Calculated properties

[r²SCAN+rVV10] CdSnSCl2 in Cmcm: ΔHf = -1.07 eV/atom
[r²SCAN+U] AuVF6 in P2/m: magnetic moment per atom = 0.00 Bohr magnetons per atom
[a test of r²SCAN's magnetic order (no splitting calculated)] TlBa2PrCu2O7 in P4/mmm: mean AM spin splitting at the HSE06 level = 0.000 eV
[DFT (r2SCAN)] Ti3Sn in Cmcm: atomic volume = 17.8 Å³ per atom
[r²SCAN+U+rVV10] Mn(HCO3)2 in C2/c: atomic volume = 8.9 Å³ per atom
[DFT-PBE] Tb2SnS5 in Pbam: ΔHf = -1.44 eV/atom
[hybrid DFT (HSE06)] HfTeSe in C2/m: calculated Eg (direct) = 0.56 eV
[r²SCAN+U] Ba3FeO4 in P6_3/m: volumetric mass density = 5.63 g/cm3, energy above the convex hull of competing phases = 39 meV/atom